Calculated properties

## S-substitutional Se in freestanding ML 2H-MoS2
r2SCAN+rVV10 results
remark: a lower bound, as the guest's own compounds aren't counted; not checked against measurements
formation energy when neutral (Mo-rich, with Se from solid Se): -1.02 eV
formation energy when neutral (S-rich, with Se from solid Se): 0.36 eV